Formula & Symmetry & System & Method & Remark & Result \\
\hline
Ni-Al compound NiAl & Pm-3m, #221 & step edge parallel to [1-10] between (110) terraces, unreconstructed, one layer high & LDA on rescaled PBEsol geometries & the same calculation in r2SCAN+rVV10 missed its lab check & ratio of this step's formation energy per unit length to that of the step along [001] 1.17; isolated-step energy per unit length (extrapolated from terrace widths of 5.7 to 14.3 Å) 107.6 meV/Å \\
Ru & P63/mmc, #194 & open [1-100] step on the (0001) surface, unreconstructed, one layer high & r²SCAN+rVV10 on rescaled PBEsol geometries & this method missed its lab check; not converged with the slab's thickness or the k-mesh; run without spin, though a magnetic state lies lower & ratio of step energies (this one's per length to that of the close-packed steps (A and B in turn)) 1.13 \\